First-principles data

r2SCAN+D3(BJ) run on hexagonal NbYSe2Te2 [P-6m2] finished: lattice parameter a = 3.910 Å, cell length c = 12.41 Å, crystallographic density Dx = 6.013 g/cc, average nearest-neighbor distance ⟨dNN⟩ = 2.818 Å
PBEsol run on orthorhombic scandium monogermanide [Cmcm], (100) biaxial strain, ε = -0.5% finished: distance from Sc to its farthest first-shell neighbor = 3.009 Å, perpendicular strain ε⊥ along the (100) normal = 0.366 %
revPBE run on monoclinic Nb6CP5 [P2/m] finished: formation energy from the elements = -0.65 eV per atom
PBEsol run on cubic GeTiO3 (remark: doubtful) finished: hole conductivity effective mass (directional harmonic mean) = 1.438 m_e
PBE run on vacancy-ordered double perovskite rubidium hexabromostannate(IV) finished: volume per atom = 37.3 Å^3/atom
LDA run on Na2MnF4 [I4/mmm] finished: volume per atom = 13.5 Å^3/atom
revTPSS run on hexagonal CuRb4PBr3 [P-6m2], 2 GPa finished: density of states N(E) averaged over approximately EF ± 0.2 eV = 0.220 states/eV per atom, degree of spin polarisation around EF = 12.64 %, largest local magnetic moment (spin contribution) = 0.064 Bohr magnetons
HSE06@PBE run on SnPb3Se2Te2 [Pm] (remark: doubtful: the step to a band edge, which was taken from another method's bands, may not hold here) finished: calculated minimum vertical band gap = 0.704 eV